{"formula": "In_Al defect near the interface between amorphous Al₂O₃ and the amorphous In₃GaZn₂O₈ beneath it", "case": "2.0 Å from interface 2 in a-Al₂O₃, coordinated by 4 O", "xc": "HSE", "remark": "one site in one model; shallow levels aren't counted", "stable charge across the gap of amorphous In3GaZn2O8 [e]": 0.00}